* (100) silicon with a 2×1 dimer reconstruction and every dimer atom singly H-terminated, etch step (*Si)2(*SiH)SiF + HF(g) + H2O(g) → (*Si)(*SiH)SiF2 + *SiH + H2O(g) (HF breaking the Si-Si back bond, with H2O as the proton's relay; biaxially strained by +2%), 1.23 nm² surface cell: HSE06-D3(BJ)//r²SCAN+rVV10 (remark: not checked against measurements) total binding energy of the two coadsorbed reactants relative to the free molecules and surface (negative if bound) -0.85 eV, ΣE(isolated products) − ΣE(isolated reactants) -0.74 eV, energy of reaction from infinitely separated reactants to surface-bound products prior to desorption -1.08 eV, desorption energy of the gas-phase product 0.34 eV